r2SCAN+rVV10 predicts that emplectite (BiCuS₂) (T = 300 K) has a κ-weighted median phonon group velocity for transport along the least conductive direction of 1.2 km/s and a κ-weighted median phonon lifetime for transport along the least conductive direction of 47 ps.
r2SCAN+rVV10 predicts that SiTe₂ [#14] (T = 300 K) has a median group velocity of heat-carrying phonons along the direction of highest thermal conductivity of 0.96 km/s and a median τ of heat-carrying phonons along the κ_max direction of 14 ps.